First-principles data

DFT (PBEsol) gives InGaSb₂ (No. 156) (-4.5% strain along [0001], no Poisson relaxation) an energy relative to the unstrained cell of 20.63 meV/atom and a uniaxial stress, positive in tension of -4.735 GPa.

CHGNet 0.3.0 (machine-learned potential) gives WGe₂ (No. 139) ((100)-plane biaxial strain: +1%) an energy relative to the unstrained cell of 1.586 meV/atom and a mean in-plane stress, positive in tension of 1.395 GPa.

SevenNet-0 (machine-learned potential) predicts that Li₂PbGeS₄ (No. 82) ((001)-plane biaxial strain: -1%) has an energy relative to the unstrained cell of 0.467 meV/atom and a mean in-plane stress, positive in tension of -0.303 GPa.

PET-OMAD-S (machine-learned potential) gives PtH₄ (No. 109) ((001)-plane biaxial strain: +1%) an energy relative to the unstrained cell of 0.285 meV/atom and a mean in-plane stress, positive in tension of 0.608 GPa.

DFT (LDA) gives RbAgGeF6 (P3m1) (+1.6% uniaxial strain along [0001], other dimensions held) (remark: doubtful: it relaxed to a cell whose proportions differ from the given one's by over 8%) an energy relative to the unstrained cell of 0.339 meV/atom and a uniaxial stress, positive in tension of 0.453 GPa.

optB88-vdW gives 3R-MoSSe (No. 160) ((0001)-plane biaxial strain: -2%) an energy relative to the unstrained cell of 11.82 meV/atom and a mean in-plane stress, positive in tension of -4.901 GPa.

SevenNet-l3i5 (machine-learned potential) gives D023 ZrAl₃ ((001)-plane biaxial strain: +2%) an energy relative to the unstrained cell of 6.355 meV/atom and a mean in-plane stress, positive in tension of 2.768 GPa.

non-SCC DFTB (tight binding) gives SiO₂ (No. 20) (+2% biaxial strain in (001), no Poisson relaxation) an energy relative to the unstrained cell of 2.667 meV/atom and a mean in-plane stress, positive in tension of 1.554 GPa.

MACE-MPA-0 (machine-learned potential) gives Ta₃Nb₂VN₆ (No. 143) (+2.4% biaxial strain in (0001), no Poisson relaxation) an energy relative to the unstrained cell of 21.13 meV/atom and a mean in-plane stress, positive in tension of 11.92 GPa.

DFT (PBEsol) predicts that SiGe (No. 156) ((0001)-plane biaxial strain: +0.8%) has an energy relative to the unstrained cell of 1.634 meV/atom and a mean in-plane stress, positive in tension of 1.548 GPa.

DFT (r2SCAN) predicts that a free-standing 2D crystal of MnFeBr₄ (+4% in-plane uniaxial strain perpendicular to the shortest lattice vector, other dimensions fixed) (remark: doubtful: it includes the strain energy of another functional's geometry) has an energy relative to the unstrained cell of -27.85 meV/atom.

DFT (r2SCAN) predicts that K₂SeBr₆ (No. 225) (ε_[111] = -2%, uniaxial) has an energy relative to the unstrained cell of 1.102 meV/atom and a uniaxial stress, positive in tension of -0.525 GPa.

r2SCAN+rVV10 gives ZnSnO3 (R3m) (-1.2% biaxial strain in the (0001) plane) an energy relative to the unstrained cell of 2.237 meV/atom and a mean in-plane stress, positive in tension of -2.328 GPa.

PET-OMAD-S (machine-learned potential) predicts that Si₂C₃ (No. 119) ([110]–[001] shear strain: +1.8%) has an energy relative to the unstrained cell of 2.180 meV/atom and a shear stress of 4.131 GPa.

DFT (r2SCAN) gives HfZrN₂ (No. 187) (-3% strain along [0001], no Poisson relaxation) (remark: doubtful) an energy relative to the unstrained cell of 20.50 meV/atom.

LDA+SOC gives Al4SbAs3 (P-43m) (+0.75% biaxial strain in the (001) plane) an energy relative to the unstrained cell of 0.849 meV/atom and a mean in-plane stress, positive in tension of 0.756 GPa.